First-principles data

According to BEEF-vdW, Sn_As in BaZrAs2O8 (C2/m, #12) (on 1 of 8 sublattice sites) has a net spin magnetization integrated over the cell of 1.002 Bohr magnetons and a highest spin magnetic moment among all atomic sites of 0.626 Bohr magnetons.
At the AM05 level, Si_B (site 1 of 2) in ordered In0.5Al1.5BAs3 (P1, #1) (on 1 of 4 sublattice sites) (remark: doubtful) shows a net spin magnetization integrated over the cell of 0.000 Bohr magnetons and a highest spin magnetic moment among all atomic sites of 0.000 Bohr magnetons.
At the BLYP level, neutral V_O in BaIrSbO6 (P312, #149) (cell size N_atoms = 27) shows a net spin magnetization integrated over the cell of 4 Bohr magnetons and a highest spin magnetic moment among all atomic sites of 0.944 Bohr magnetons.
According to v2-sregTM, a neutral As interstitial in In2AlPAs2 (P1) (24-atom cell) (remark: doubtful) has a net spin magnetization integrated over the cell of 0.337 Bohr magnetons and a highest spin magnetic moment among all atomic sites of 0.055 Bohr magnetons.
According to vdW-DF-C09, Pd_Ni in Ni3Sn-type Ni3In (on 1 of 18 sublattice sites) (remark: doubtful) has a net spin magnetization integrated over the cell of 2.64 Bohr magnetons.
According to DFT-PBEsol, K_W (5-fold site) in La2W2O9 (P-1, #2) (on 1 of 4 sublattice sites) has a net spin magnetization integrated over the cell of 5 Bohr magnetons and a highest spin magnetic moment among all atomic sites of 0.981 Bohr magnetons.
At the TASK level, Bi_Ta in trirutile NiTa2O6 (on 1 of 8 sublattice sites) shows a net spin magnetization integrated over the cell of 8.008 Bohr magnetons and a highest spin magnetic moment among all atomic sites of 1.715 Bohr magnetons.
At the DFT-PBEsol level, neutral V_Sr in SrZrO3 (C2/m, #12) (cell size N_atoms = 40) (remark: doubtful) shows a net spin magnetization integrated over the cell of 2 Bohr magnetons and a highest spin magnetic moment among all atomic sites of 0.471 Bohr magnetons.
According to DFT-PBEsol, Ge_As in SrAuAs (P63/mmc, #194) (on 1 of 8 sublattice sites) (remark: doubtful) has a net spin magnetization integrated over the cell of 0.246 Bohr magnetons and a highest spin magnetic moment among all atomic sites of 0.021 Bohr magnetons.
According to r²SCAN+rVV10, C_O in SrRu2O6 (P-31m, #162) (doped with 16.7% carbon) (remark: doubtful) has a net spin magnetization integrated over the cell of 0.211 Bohr magnetons and a highest spin magnetic moment among all atomic sites of 0.087 Bohr magnetons.
At the DFT-r2SCAN level, In_Ti (site 2 of 3) in Li2Ti6O13 (C2/m, #12) (on 1 of 12 sublattice sites) shows a net spin magnetization integrated over the cell of 1 Bohr magnetons and a highest spin magnetic moment among all atomic sites of 0.647 Bohr magnetons.
According to DFT (LDA), a neutral Cd vacancy in K4CdBi2 (R-3m) (28-atom cell) has a net spin magnetization integrated over the cell of 0.009 Bohr magnetons and a highest spin magnetic moment among all atomic sites of 0.003 Bohr magnetons.
At the optB86b-vdW level, Cl_O (site 1 of 3) in B-V2O5 (doped with 10% chlorine) shows a net spin magnetization integrated over the cell of 1 Bohr magnetons and a highest spin magnetic moment among all atomic sites of 0.488 Bohr magnetons.
According to DFT (LDA), neutral V_Zn in ordered Mg0.25Cd0.25Zn0.5O (P-42m, #111) (cell size N_atoms = 32) has a net spin magnetization integrated over the cell of 1.948 Bohr magnetons and a highest spin magnetic moment among all atomic sites of 0.307 Bohr magnetons.
According to BEEF-vdW, Cl_F in rutile-type NiF2 (on 1 of 16 sublattice sites) has a net spin magnetization integrated over the cell of 0.000 Bohr magnetons and a highest spin magnetic moment among all atomic sites of 1.647 Bohr magnetons.
According to DFT (LDA), Pb substituting for Al in GaAl2P2As (I-4m2) (10% Pb) has a net spin magnetization integrated over the cell of 0.993 Bohr magnetons and a highest spin magnetic moment among all atomic sites of 0.203 Bohr magnetons.